{"formula": "KNiAsO4·H2O", "sg": "Pmn21, orthorhombic", "xc": "r²SCAN+U", "electron m* (∥ c) [m_0]": 0.44, "me* along a [m_0]": 0.47, "electron effective mass me* along the b direction [m_0]": 0.55}
{"formula": "Sr2CaAs2", "sg": "Ibam, orthorhombic", "xc": "r²SCAN+rVV10", "me* along a [m_0]": 0.21, "electron m* (∥ c) [m_0]": 0.22, "electron effective mass me* along the b direction [m_0]": 0.38}